Calculations on the CuAu<sub>8</sub>Ge<sub>2</sub> (010) surface (C2/m, no. 12) (slab thickness = 16.0 Å) with HSE yield a mean density of states in a window of roughly ±0.2 eV centred on E<sub>F</sub> of 0.247 states/eV per atom. With r2SCAN+SOC, we obtain for the (11-20) surface of Ti2GeN (R-3m) (7.5 Å film) a mean density of states in a window of roughly ±0.2 eV centred on E<sub>F</sub> of 0.636 states/eV per atom. Calculations on the MoNb<sub>3</sub>CN<sub>2</sub> (100) surface (Immm, no. 71) (slab thickness = 4.4 Å) with r²SCAN (remark: doubtful) yield a mean density of states in a window of roughly ±0.2 eV centred on E<sub>F</sub> of 0.453 states/eV per atom. Calculations on NiCuSrP<sub>2</sub> (I-4m2, no. 119) with GGA-PBEsol yield a mean density of states in a window of roughly ±0.2 eV centred on E<sub>F</sub> of 0.296 states/eV per atom, an arithmetic mean of the Voigt and Reuss shear moduli of 73.41 GPa, a VRH Young's modulus of 179.1 GPa, a C<sub>11</sub> of 210.4 GPa, a C<sub>12</sub> of 54.27 GPa and a C<sub>13</sub> of 66.38 GPa.